Task: estimate the r2SCAN result for Y2Mn4SnSi3 (space group Amm2, orthorhombic).
Answer: frequency of the lowest Γ-point optical mode (negative values denote imaginary frequencies) 106.5 cm^-1

Task: estimate the rVV10 result for Ba2SnI6 (space group C2/m) (on the lattice of Sr2SnI6).
Answer: frequency of the lowest Γ-point optical mode (negative values denote imaginary frequencies) 26.47 cm^-1

Q: What does PBEsol give for hexagonal La2O3 (space group P-3m1, trigonal)?
A: The frequency of the lowest Γ-point optical mode (negative values denote imaginary frequencies) is 103.9 cm^-1, the lattice thermal conductivity at 300 K, averaged over x, y and z is 3.937 W/m-K, the κph(300 K) perpendicular to the c axis is 4.019 W/m-K, the phonon thermal conductivity along the c-axis at 300 K is 3.773 W/m-K and the lattice thermal conductivity (κxx + κyy + κzz)/3 at 300 K with one isotope per element is 3.938 W/m-K.

Task: estimate the HSE06 result for MgCd3Te4 (space group Pmm2, orthorhombic).
Answer: frequency of the lowest Γ-point optical mode (negative values denote imaginary frequencies) 35.21 cm^-1

Task: estimate the HSE06 result for WPt5 (space group P-62m, hexagonal) (at 4.5 GPa).
Answer: frequency of the lowest Γ-point optical mode (negative values denote imaginary frequencies) 74.05 cm^-1

In experiments on BaZrO3 (Pm-3m), the electronic permittivity is 4.
Q: What does r2SCAN give for BaZrO3 (space group R-3, rhombohedral)?
A: The frequency of the lowest Γ-point optical mode (negative values denote imaginary frequencies) is 104.4 cm^-1, the average high-frequency dielectric constant is 3.923, the long-wavelength refractive index n∞ averaged over polarisation directions is 1.981 and the optical birefringence (extraordinary minus ordinary) is -0.077.

Task: estimate the r2SCAN result for Al5P3As2 (space group Cm, monoclinic) (at 2 GPa).
Answer: frequency of the lowest Γ-point optical mode (negative values denote imaginary frequencies) 92.89 cm^-1, average high-frequency dielectric constant 7.640 and long-wavelength refractive index n∞ averaged over polarisation directions 2.764

Q: What does r2SCAN give for Heusler Co2FeSn?
A: The frequency of the lowest Γ-point optical mode (negative values denote imaginary frequencies) is 182.2 cm^-1.

Q: What does GFN1-xTB (tight binding) give for NaCl-type GaN (+3% biaxial strain in the (110) plane)?
A: The frequency of the lowest Γ-point optical mode (negative values denote imaginary frequencies) is -124.7 cm^-1.

Q: What does PET-MAD-S 1.6 (machine-learned potential) give for SrZn3Al4 (space group P4/mmm, tetragonal)?
A: The frequency of the lowest Γ-point optical mode (negative values denote imaginary frequencies) is 88.48 cm^-1.

Q: What does PBEsol give for K4IClBr2 (space group I-4, tetragonal) (+1.5% biaxial strain in the (001) plane)?
A: The frequency of the lowest Γ-point optical mode (negative values denote imaginary frequencies) is 33.89 cm^-1, the average high-frequency dielectric constant is 2.131, the long-wavelength refractive index n∞ averaged over polarisation directions is 1.460 and the optical birefringence (extraordinary minus ordinary) is -0.006.

Q: What does r2SCAN give for Cu5Si (space group R32)?
A: The frequency of the lowest Γ-point optical mode (negative values denote imaginary frequencies) is 107.4 cm^-1.